Computed values

[PBEsol (partly with r²SCAN force constants) + T-matrix and Boltzmann transport] alpha-Al2O3 [R-3c, #167], Pt atom occupying an Al lattice site, charge state +1, free-carrier scattering neglected, defect concentration 1 × 10²⁰ cm⁻³ (remark: the same calculation in r2SCAN missed its lab check on dopants that give free carriers; the defect's scattering is probably a little low): average rate of phonon scattering by defects at 2 THz = 4.7 ns⁻¹, average rate of phonon scattering by defects at 3 THz = 41 ns⁻¹, average rate of phonon scattering by defects at 4 THz = 260 ns⁻¹, average rate of phonon scattering by defects at 6 THz = 180 ns⁻¹, average rate of phonon scattering by defects at 8 THz = 110 ns⁻¹, average rate of phonon scattering by defects at 12 THz = 110 ns⁻¹
[transition-state theory on r²SCAN+rVV10] bare TiN(100) slab, reaction C3H9Si* + H2 → C3H10Si + H* at a full inhibitor layer of chlorotrimethylsilane (bound by SiMe3Cl → SiC3H9* + Cl*; 2.2 per nm²), in-plane cell area 1.78 nm², pressure of the gas 10 Pa (remark: this method missed its lab check on layers' densities and losses): log10 of the reverse rate constant in s⁻¹ at 250 °C = 4.3, Arrhenius activation energy for desorption of the gaseous product at 250 °C = 0.80 eV, log10(A_des / s⁻¹) for the gaseous product at 250 °C = 17.1, log10 k in s⁻¹ for the product desorption step at 250 °C = 9.4, log10 of the reactive sticking coefficient at 250 °C = -9.2
[GGA-PBEsol] wurtzite-structure GaN with 12.5% cation-site occupancy by zirconium and 4.17% charge-compensating metal-site vacancies, zero stress, one Ga40Zr6N48 special quasirandom structure (SQS), single-domain (remark: not checked against measurements): e33 piezoelectric coefficient = 1.52 C m⁻², e31 piezoelectric coefficient = -0.40 C m⁻², e15 piezoelectric coefficient = -0.25 C m⁻², effective thin-film piezoelectric coefficient e31,f = -0.96 C m⁻²
[HSE06 hybrid DFT] wurtzite AlN with Ca on 25% of the cation sites and Hf on 25% of the cation sites, stress-free, one quasi-random Al24Ca12Hf12N48 cell (remark: not checked against measurements): cell length a = 3.421 Å, c lattice parameter = 5.154 Å
[scalar-relativistic ωB97M-V] an isolated pair of neutral N and S atoms, lowest electronic state found, relative to the separate atoms (remark: not checked against measurements): potential energy of interaction with the atoms 0.35 Å apart = 786.3 eV, potential energy of interaction with the atoms 0.4 Å apart = 558.2 eV, potential energy of interaction with the atoms 0.45 Å apart = 408.9 eV, potential energy of interaction with the atoms 0.5 Å apart = 308.5 eV, potential energy of interaction with the atoms 0.6 Å apart = 189.1 eV, potential energy of interaction with the atoms 0.7 Å apart = 118.1 eV
[DD-PBE0] O interstitial in amorphous InGaZnO4, at a site where it rests at charge 0 as a peroxide ion, with O bonded to Zn at 2.05 Å, Ga at 2.07 Å, and O bonded to Ga at 1.95 Å, Zn at 2.10 Å, In at 2.28 Å (remark: a learned potential made the glass; not checked against measurements, and a related check on crystals missed; a single hole may be bound too weakly; one site in one model): (0/-) CTL below the CBM = 1.51 eV, (-/2-) CTL below the CBM = 1.58 eV, (0/-) CTL above the VBM = 1.79 eV, (-/2-) CTL above the VBM = 1.71 eV
[r2SCAN meta-GGA] amorphous indium gallium zinc oxide with an atomic ratio of In:Ga:Zn = 1:1:4, Zn atom (bonded to 4 O; to 5 O without the defect; 3.95 Å from the defect) at an O vacancy holding two H (charge 0; as two H on metals; the missing O was bonded to 2 Ga and 1 Zn; nearest metals Zn at 1.9 Å, Ga at 1.9 Å, Ga at 2.1 Å, Ga at 3.0 Å and Ga at 3.1 Å) (remark: such values missed their lab check; a learned potential made the glass; includes a lasting rearrangement of the glass): C_Q (e²qQ/h) of ⁶⁷Zn = -28.8 MHz, quadrupolar asymmetry = 0.45
[RPBE] Co-doped Σ5 (210)[001] symmetric tilt grain boundary of bcc Nb, area per solute atom of 0.98 nm² (remark: only its sign in r2SCAN was checked against measurements; the two sides sheared, so it depends on the coverage): Rice-Wang ΔW_sep per solute, most favorable free-surface site on either side of the fracture (< 0 embrittling) = 0.60 eV
[unimolecular rate theory on CCSD(T)//PBE0-D3(BJ)] gaseous CH3CH2C(O)CHCHCCH, partial pressure 10 Pa in 100 Pa of N2 (remark: the same calculation in ωB97M-V missed its lab check on main-group rates; faster routes may be missing): log10 of the upper-bound overall first-order rate of one-step unimolecular decomposition in s⁻¹ at 100 °C = -25.1, log10 of the upper-bound overall first-order rate of one-step unimolecular decomposition in s⁻¹ at 200 °C = -15.4, log10 of the upper-bound overall first-order rate of one-step unimolecular decomposition in s⁻¹ at 300 °C = -9.1, log10 of the upper-bound overall first-order rate of one-step unimolecular decomposition in s⁻¹ at 400 °C = -4.7, T(k_tot,upper = 0.01 s⁻¹) for one-step unimolecular decomposition = 480 °C
[ωB97M(2)//PBE0-D3(BJ)] the gas-phase reaction Al(C2H5)2(MeCp) → Al(C2H5)(MeCp)(CH2) + CH3 (remark: not checked against measurements): 298 K enthalpy of reaction = 349.5 kJ/mol
[r2SCAN meta-GGA] lanthanum-doped ZrO2 in the polar Pca2_1 phase, La on 6.25% of cation sites with compensating V_O on 1.56% of O sites, (001) film, -3% biaxial strain, Zr30La2O63 SQS cell, single domain, axis 1 = long axis, axis 3 ∥ P (fluorite reference) (remark: not checked against measurements): e31 piezoelectric coefficient = -0.55 C m⁻², e32 piezoelectric coefficient = -1.82 C m⁻², e15 piezoelectric coefficient = -0.01 C m⁻², e24 piezoelectric coefficient = 0.81 C m⁻²
[r²SCAN+rVV10 on rev-vdW-DF2 geometries] clean Ag(111), ordered monolayer of the thiol C12H26S (R-SH → RS* + ½ H2, R = dodecyl), 5.56 molecules per square nanometre, with 2 in the computational cell (remark: not checked against measurements): substrate work function before coating = 4.53 eV
[GGA-PBEsol] Σ3(77-2)/(1 1 10)[1-10] asymmetric tilt boundary of body-centered cubic tantalum (remark: the same calculation in r2SCAN missed its lab check): σGB (grain boundary energy) = 1.103 J m-2
[r²SCAN-D4//PBE0-D3(BJ)] the gas-phase reaction Rh(hfac)3 + H2 → RhH(hfac)2 + Hhfac, hfac: hexafluoroacetylacetonato (remark: not checked against measurements; oxidative addition wasn't searched): ΔH‡ (298 K), one step, relative to separated reactants = 153.7 kJ/mol
[rev-vdW-DF2 on r²SCAN+rVV10 geometries] HfO2 in the amorphous state, one He atom, diffusion bottleneck in one simulation cell, ring of 5 Hf + 5 O, center 0.93 Å from the nearest unperturbed host atom, closest contact d(He–Hf) = 1.95 Å (remark: not checked against measurements; a learned potential made the glass; bonds of the glass change): permeation barrier (highest point on the lowest-barrier path through the glass, relative to the free gas) = 1.41 eV, Ea for diffusion (highest transition state on the easiest route through the glass vs. the most stable site) = 1.15 eV
[RPBE on rescaled rev-vdW-DF2 geometries] Al substituting for one W atom at a depth of 3.1 Å in Si-terminated tetragonal WSi2(112) (remark: the same calculation in rev-vdW-DF2 missed its lab check on pure metals): substitution energy of Al for W relative to bulk Al and bulk W = 1.96 eV, energy of the impurity at this site relative to the same kind of site 5.1 Å deep (negative means more stable here) = -0.21 eV